formula	space group	method	result
tetragonal NiCo3Fe3	I4mm	EAM (force field)	bulk modulus 146 GPa
rhombohedral Al2Ga4InAs7	R3m	DFT-HSE06	computed band gap 1.2 eV